Computed values

Crystal, Symmetry, System, Method, Remark, Result
CrIrGa2, Fm-3m, "(110) surface, 4.3 Å film", PBEsol+SOC, -, magnetic moment per atom 0.98 μ_B/atom
V₂FePt₃ (010) surface, Cmmm, 22.6-Å-thick slab, DFT-PBEsol, not the ground state; doubtful, specific surface energy 2.68 J/m^2
NbNi2Al3, P4/mmm, "neutral Nb vacancy, 24-atom cell", DFT-r2SCAN, -, electronic DOS in a window of about ±0.4 eV centered on the Fermi energy 0.447 states/eV per atom
c-Zr₃N₄, -, "Re at the Zr position (ReZr), site fraction 1/12", DFT (LDA), doubtful: it includes the strain energy of another functional's geometry, substitutional energy 5.72 eV
YAl3N4, Pm-3m, -, DFT-r2SCAN, -, formation energy from the elements -1.14 eV/atom
Cd3Zn2S2Se3, Cm, "I substituting for Se (next to 1 Cd and 3 Zn), 1 in 9", DFT-HSE06, doubtful: it includes the strain energy of another functional's geometry, substitutional energy 1.74 eV
Mg2AgAlS4, I-42m, "(100) surface, 14.2 Å film", DFT-r2SCAN, -, ionization potential 6.50 eV
Hf2CN, R3m, "neutral Hf vacancy (next to 3 C and 1 N), 28-atom cell", DFT-r2SCAN, -, electronic DOS in a window of about ±0.4 eV centered on the Fermi energy 0.220 states/eV per atom
Y₆P₅As, C2/m, -, PET-OMAD-S (machine-learned potential), without LO-TO splitting, highest-frequency Γ mode without LO–TO splitting 301 cm-1
K₄Cu₂AsSb, Amm2, "Ge at the As position (GeAs), site fraction 1/4", DFT-r2SCAN, -, total magnetic moment per cell 1 Bohr magnetons; maximum spin magnetic moment on a single atom 0.169 Bohr magnetons
ordered In₀.₅Ga₀.₅Se, C2/m, -, r2SCAN+D4, -, conduction-band effective mass 0.14 mₑ
ordered PbSe₀.₂₅Te₀.₇₅, P-1, "Al at the Pb position (AlPb) (next to 1 Se and 5 Te), site fraction 1/16", r2SCAN+rVV10, -, substitutional energy 0.97 eV